DFT results

PET-OMat-S (machine-learned potential) gives LuNa₂GaS₄ (I4̄) a bulk modulus of 30 GPa.
HSE03 gives MnAlIn (Imma) (remark: not the ground state) a bulk modulus of 50 GPa.
SevenNet-0+D3(BJ) (machine-learned potential) gives Ca₂ZnH₃O₃F₃ (Cm) a bulk modulus of 34 GPa.
PBEsol gives Mg₂ZrS₃O (Cm) a bulk modulus of 26 GPa.
PBEsol predicts that Hf₂N₂Se (Immm) has a bulk modulus of 137 GPa.
HSE06 predicts that NaTlS (P3m1) has a bulk modulus of 10 GPa.
EAM (force field) gives PdPtNi₂ (P4/mmm) a bulk modulus of 198 GPa.
PET-MAD-S 1.6 (machine-learned potential) gives MgAl₂Se₄ (I4̄2m) a bulk modulus of 41 GPa.
PET-OMat-S (machine-learned potential) predicts that Sr₂SbCl (R3̄m) has a bulk modulus of 21 GPa.
r2SCAN gives Al₄N₃P (Cm) a bulk modulus of 159 GPa.
r2SCAN predicts that Ba₃Sr₅Sn₁₆ (Pm) has a bulk modulus of 22 GPa.
PBEsol predicts that Cu3PS4 (P-43m) has a bulk modulus of 94 GPa.
PBEsol gives La₂Si (Cmcm) a bulk modulus of 46 GPa.
PET-OMat-S (machine-learned potential) predicts that MnIrGa (I4mm) (remark: not the ground state) has a bulk modulus of 221 GPa.
HSE06 gives TaNb₃Mo₄ (Pmmm) a bulk modulus of 239 GPa.
MACE-MPA-0 (machine-learned potential) predicts that Na₂Pd₃ (Immm) has a bulk modulus of 44 GPa.
MACE-MPA-0 (machine-learned potential) gives Mg₄ScAg (P4/mmm) a bulk modulus of 47 GPa.
HSE06 gives Fe₂BiSbO₈ (Immm) (remark: not the ground state) a bulk modulus of 194 GPa.
MACE-MPA-0 (machine-learned potential) gives Hf₃C₂N (P3̄m1) a bulk modulus of 273 GPa.
r2SCAN predicts that TiSiO4 (I41/amd) has a bulk modulus of 247 GPa.
SevenNet-0 (machine-learned potential) predicts that Pd₅Pt (Cmmm) has a bulk modulus of 168 GPa.
PET-OMat-S (machine-learned potential) gives InGa₄PSb₄ (R3m) a bulk modulus of 45 GPa.
PET-OMat-S+D3(BJ) (machine-learned potential) predicts that LiGeP (P3m1) has a bulk modulus of 44 GPa.
EAM (force field) gives MgZr₃ (P6̄m2) a bulk modulus of 92 GPa.